Simulation summary

| Compound | System | Method | Remark | Fermi-contact hyperfine coupling a for silicon-29 [MHz] | ²⁹Si dipolar hyperfine coupling T (A∥ = a_iso + 2T) [MHz] |
|---|---|---|---|---|---|
| 4H-SiC | Si-site Tc, 4H polytype, charge 0, spin 1/2, on the quasi-cubic site of Si, about C1 symmetry, nucleus: Si with 4 C at 1.87 to 1.89 Å, 3.12 Å from the atom with the most spin | r²SCAN on HSE06 geometries | the isotropic part lacks core polarization | -39.6 | -3.23 |